Computed values

formula; symmetry; case; functional; result
MoZrSe3Te; P3m1, No. 156; under an applied pressure of 4 GPa; sX-LDA; computed Eg 0.00 eV
InY2RbS4; P-6m2, No. 187; biaxially strained by +2% in the (11-20) plane, cell otherwise fixed; optB88-vdW; computed minimum direct band gap 2.488 eV
NbV2Si2; P4/mbm, No. 127; at the lattice parameters of Ti2NbSi2; DFT-PBEsol; average DOS within approximately ±0.2 eV of the Fermi level 0.876 states/eV per atom
SnAgZnBaGe; Imm2, No. 44; -; DFT-HSE06; average DOS within approximately ±0.2 eV of the Fermi level 0.262 states/eV per atom
Zr2InGa; P4/mmm; -; DFT-PBEsol; volume per atom 19.7 Å³ per atom
PdIn2; I4/mcm; +1.6% biaxial strain in the (100) plane; DFT (LDA); average DOS within approximately ±0.2 eV of the Fermi level 0.389 states/eV per atom
ordered Ge0.25Si0.75; I-42d, No. 122; -; Tersoff (force field); volume per atom 20.6 Å³ per atom
Sn2Pb2Se2STe; Cm, No. 8; biaxially strained by +3% in the (001) plane; revTPSS; computed minimum direct band gap 0.372 eV